DFT results

With r²SCAN+rVV10, we obtain for (0001)-oriented wurtzite Al0.67Sc0.33N between shorted (111)-oriented aluminum electrodes (8 cation planes thick, ordered alloy with zigzag chains of the rarer cation, fcc Al strained to fit the film, abrupt single-domain model, with 1/3 N removed and 1/3 O added for each outermost cation at its top interface, at the top electrode) (remark: this method missed its lab check; an electrode reconstructed; includes any change in the interface's bonding) a change in electron Schottky barrier height on polarization reversal (P away from minus toward the electrode) of 0.42 eV, a Φ_n(P away from electrode) − Φ_n(P toward electrode), scaled to a thick film of 0.42 eV and an effective interfacial screening length of 0.017 Å.
Calculations on a shorted FeCAP made of (111)-oriented Pca21 Hf0.5Zr0.5O2 and Ru(0001) electrodes (abrupt monodomain MFM stack, ordered alloy of 10 cation layers, hcp Ru strained to the ferroelectric's lattice, P with respect to cubic fluorite) with r²SCAN+rVV10 (remark: this method missed its lab check; includes any change in the interface's bonding) yield a change in electron Schottky barrier height on polarization reversal (P away from minus toward the electrode) of -0.24 eV, a Φ_n(P away from electrode) − Φ_n(P toward electrode), scaled to a thick film of -0.22 eV and an effective interfacial screening length of -0.031 Å.
Calculations on (0001)-oriented wurtzite Al0.67Sc0.33N between shorted (111)-oriented platinum electrodes (8 cation planes thick, ordered alloy with zigzag chains of the rarer cation, fcc Pt strained to fit the film, abrupt single-domain model, with 1/3 H added for each outermost cation at its top interface, at the top electrode) with RPBE on r²SCAN+rVV10 geometries (remark: the same calculation in r2SCAN+rVV10 missed its lab check; includes any change in the interface's bonding) yield a change in electron Schottky barrier height on polarization reversal (P away from minus toward the electrode) of -0.12 eV.
With PBEsol on r²SCAN+rVV10 geometries, we obtain for an orthorhombic (Pca2_1) Hf0.5Zr0.5O2(001) ferroelectric capacitor with B-terminated ZrB2(0001) electrodes at zero bias (8-cation-plane slab with ordered cations, ZrB2 in the AlB2 structure epitaxially strained to the slab, atomically abrupt contacts, no domain walls, zero of polarization at cubic fluorite) (remark: the same calculation in r2SCAN+rVV10 missed its lab check; includes any change in the interface's bonding) a change in electron Schottky barrier height on polarization reversal (P away from minus toward the electrode) of -0.35 eV.
With PBEsol on r²SCAN+rVV10 geometries, we obtain for a ferroelectric orthorhombic (Pca2_1) HfO2 (001) film sandwiched between short-circuited VO2-terminated SrVO3(001) electrodes (8 cation planes thick, cubic perovskite SrVO3 strained to fit the film, abrupt single-domain model, polarization counted from cubic fluorite) (remark: the same calculation in r2SCAN+rVV10 missed its lab check; the electrode is strained by up to 7.2%; an electrode reconstructed; sensitive to spin; includes any change in the interface's bonding) a change in electron Schottky barrier height on polarization reversal (P away from minus toward the electrode) of -0.57 eV.
Calculations on a shorted capacitor of wurtzite Al0.75Sc0.25N (0001) between Ta-ended TaC(111) electrodes (8 cation planes thick, ordered alloy with zigzag chains of the rarer cation, rock-salt TaC strained to fit the film, abrupt single-domain model) with LDA on r²SCAN+rVV10 geometries (remark: the same calculation in r2SCAN+rVV10 missed its lab check; includes any change in the interface's bonding) yield a change in electron Schottky barrier height on polarization reversal (P away from minus toward the electrode) of 0.82 eV.
Calculations on a T-phase (P4mm) PbTiO3 (001) layer between two grounded Pt (001) contacts (17 cation planes thick, ending in TiO2, fcc Pt strained to fit the film, abrupt single-domain model, with Sn in place of all the outermost cations at its top interface, at the bottom electrode) with PBEsol on r²SCAN+rVV10 geometries (remark: the same calculation in r2SCAN+rVV10 missed its lab check; carriers spilled into the film in r2SCAN+rVV10, so barriers and fields reflect a pinned band edge, not the interface; includes any change in the interface's bonding) yield a change in electron Schottky barrier height on polarization reversal (P away from minus toward the electrode) of 0.66 eV.
Calculations on a shorted FeCAP made of (001)-oriented Pca21 Hf0.5Zr0.5O2 and Mo(110) electrodes (8 cation planes thick, ordered alloy, bcc Mo strained to fit the film, abrupt single-domain model, polarization counted from cubic fluorite, with 1/2 O removed and 1/2 N added for each outermost cation at its top interface, at the bottom electrode) with LDA on r²SCAN+rVV10 geometries (remark: the same calculation in r2SCAN+rVV10 missed its lab check; includes any change in the interface's bonding) yield a change in electron Schottky barrier height on polarization reversal (P away from minus toward the electrode) of 0.18 eV.
Calculations on a shorted capacitor of wurtzite AlN (0001) between Au(111) electrodes (8 cation planes thick, fcc Au strained to fit the film, abrupt single-domain model) with r²SCAN+rVV10 (remark: this method missed its lab check; the electrode is strained by up to 6.6%; includes any change in the interface's bonding) yield a change in electron Schottky barrier height on polarization reversal (P away from minus toward the electrode) of 1.10 eV, a Φ_n(P away from electrode) − Φ_n(P toward electrode), scaled to a thick film of 1.15 eV and an effective interfacial screening length of 0.038 Å.
Calculations on a T-phase (P4mm) BaTiO3 (001) layer between two grounded Cr (001) contacts (ferroelectric thickness 17 cation layers, TiO2 terminal planes, bcc chromium contacts strained to match the film, ideally abrupt interfaces, one domain) with PBEsol on r²SCAN+rVV10 geometries (remark: the same calculation in r2SCAN+rVV10 missed its lab check; sensitive to spin; carriers spilled into the film in r2SCAN+rVV10, so barriers and fields reflect a pinned band edge, not the interface; includes any change in the interface's bonding) yield a change in electron Schottky barrier height on polarization reversal (P away from minus toward the electrode) of 0.58 eV.
With PBEsol on r²SCAN+rVV10 geometries, we obtain for FE BaTiO3 (tetragonal, P4mm, (001) orientation) between the O-terminated (110) faces of two RuO2 electrodes shorted together (11 cation planes thick, ending in TiO2, rutile RuO2 strained to fit the film, abrupt single-domain model) (remark: the same calculation in r2SCAN+rVV10 missed its lab check; sensitive to spin; includes any change in the interface's bonding) a change in electron Schottky barrier height on polarization reversal (P away from minus toward the electrode) of 0.04 eV.
Calculations on an orthorhombic (Pca2_1) HfO2(001) ferroelectric capacitor with Ti-terminated TiN(111) electrodes at zero bias (d = 6 cation planes, B1-phase TiN strained to be commensurate with the film, one domain, abrupt junctions, P referred to the cubic fluorite parent phase) with r²SCAN+rVV10 (remark: this method missed its lab check; the film is so thin that its interfaces distort its middle; includes any change in the interface's bonding) yield a change in electron Schottky barrier height on polarization reversal (P away from minus toward the electrode) of -0.08 eV, a Φ_n(P away from electrode) − Φ_n(P toward electrode), scaled to a thick film of -0.08 eV and an effective interfacial screening length of -0.006 Å.
With RPBE on r²SCAN+rVV10 geometries, we obtain for a shorted capacitor of polar (Pca21) HfO2 (001) between N-ended WN(0001) electrodes (8 cation planes thick, NiAs-type WN strained to fit the film, abrupt single-domain model, polarization counted from cubic fluorite) (remark: the same calculation in r2SCAN+rVV10 missed its lab check; the electrode is strained by up to 6.7%; an electrode reconstructed; includes any change in the interface's bonding) a change in electron Schottky barrier height on polarization reversal (P away from minus toward the electrode) of -2.41 eV.
Calculations on a shorted capacitor of wurtzite AlN (0001) between SrO-ended SrNbO3(001) electrodes (8 cation planes thick, cubic perovskite SrNbO3 strained to fit the film, abrupt single-domain model) with RPBE on r²SCAN+rVV10 geometries (remark: the same calculation in r2SCAN+rVV10 missed its lab check; the electrode is strained by up to 5.7%; an electrode reconstructed; sensitive to spin; includes any change in the interface's bonding) yield a change in electron Schottky barrier height on polarization reversal (P away from minus toward the electrode) of 2.88 eV.
With PBEsol on r²SCAN+rVV10 geometries, we obtain for a short-circuited metal-ferroelectric-metal capacitor with (001)-oriented Pca21 HfO2 and RuAl(110) electrodes (8-cation-layer monodomain film, abrupt interfaces, CsCl-type RuAl electrodes strained to match, cubic fluorite as the polarization reference) (remark: the same calculation in r2SCAN+rVV10 missed its lab check; includes any change in the interface's bonding) a change in electron Schottky barrier height on polarization reversal (P away from minus toward the electrode) of -0.42 eV.
Calculations on WZ Al0.67Sc0.33N(0001) between W-terminated WN(0001) plates with no voltage across them (monodomain layer 8 cation planes thick, lower-fraction cation ordered into zigzag chains, abrupt junctions, WN (NiAs prototype) strained to be commensurate with the layer) with LDA on r²SCAN+rVV10 geometries (remark: the same calculation in r2SCAN+rVV10 missed its lab check; includes any change in the interface's bonding) yield a change in electron Schottky barrier height on polarization reversal (P away from minus toward the electrode) of -0.82 eV.